DFT results

CrYF<sub>5</sub> (P2<sub>1</sub>/c, no. 14); r²SCAN+U; μ_0M_s 0.39 T
Zn<sub>2</sub>La<sub>3</sub>Ca (P4/mmm, no. 123); DFT (r2SCAN); μ_0M_s 0.016 T; spin polarization at the Fermi level -8 %
Ni15PdZn4 (P4/mmm); DFT (r2SCAN); μ_0M_s 0.40 T; spin polarization at the Fermi level -61 %
Ru<sub>6</sub>Ag<sub>4</sub>O<sub>19</sub> (I23, no. 197); DFT (r2SCAN); μ_0M_s 0.041 T; spin polarization at the Fermi level -48 %
Sr4Sn2N (I41/amd); DFT (r2SCAN); μ_0M_s 0.031 T; spin polarization at the Fermi level 31 %
InPt<sub>3</sub>Pd<sub>3</sub> (P6<sub>3</sub>/m, no. 176); DFT (r2SCAN); μ_0M_s 0.090 T; spin polarization at the Fermi level -36 %
C26H18Br4CuN4O2 (P-1); r²SCAN+rVV10; μ_0M_s 0.019 T
Co<sub>4</sub>EuCeSi<sub>4</sub> (P4/mmm, no. 123); DFT (r2SCAN); μ_0M_s 0.43 T; spin polarization at the Fermi level -50 %
Mn<sub>2</sub>LiI<sub>6</sub> (P-31m, no. 162); r²SCAN+U+rVV10; μ_0M_s 0.35 T; spin polarization at the Fermi level 100 %
Rb3Ce3HfS8 (R-3m); r²SCAN+rVV10; μ_0M_s 0.026 T
Fe4Ni3Pt4 (Immm); DFT (r2SCAN); μ_0M_s 1.30 T; spin polarization at the Fermi level -56 %
Rb2Mg3CdF12 (R-3m); DFT (r2SCAN); μ_0M_s 0.083 T
EuK<sub>6</sub>I<sub>8</sub> (Fm-3m, no. 225); r²SCAN+rVV10; μ_0M_s 0.12 T
MgSc<sub>8</sub>C<sub>4</sub> (C2/m, no. 12); DFT (r2SCAN); μ_0M_s 0.070 T; spin polarization at the Fermi level 14 %
RhCoVGe (I-4m2, no. 119); DFT (r2SCAN); μ_0M_s 0.23 T; spin polarization at the Fermi level 39 %
Mn<sub>3</sub>Rb<sub>6</sub>Br<sub>14</sub> (P3, no. 143); r²SCAN+U+rVV10; μ_0M_s 0.18 T; spin polarization at the Fermi level 100 %
RhNi<sub>4</sub>Sc (F-43m, no. 216); DFT (r2SCAN); μ_0M_s 0.41 T; spin polarization at the Fermi level -68 %
Co<sub>4</sub>Fe (I4/mmm, no. 139); DFT (r2SCAN); μ_0M_s 2.20 T; spin polarization at the Fermi level -67 %; vs lab value: Fe0.2Co0.8 (alloy): saturation moment per atom 1.95 μB
Rh<sub>2</sub>Sc<sub>4</sub>Y (P2<sub>1</sub>/m, no. 11); DFT (r2SCAN); μ_0M_s 0.038 T; spin polarization at the Fermi level -3 %
Li3Pu2ZrS6 (C2/m); DFT (r2SCAN); μ_0M_s 0.52 T; spin polarization at the Fermi level 100 %
NbRaF<sub>6</sub> (C2/m, no. 12); DFT (r2SCAN); μ_0M_s 0.091 T
V<sub>2</sub>Ti<sub>2</sub>O<sub>7</sub> (P1, no. 1); r²SCAN+U; μ_0M_s 0.35 T
SrCuV2O7 (Pnma); r²SCAN+U; μ_0M_s 0.080 T
In<sub>3</sub>Zn<sub>5</sub>Ba<sub>2</sub> (P-4m2, no. 115); DFT (r2SCAN); μ_0M_s 0.028 T; spin polarization at the Fermi level 2 %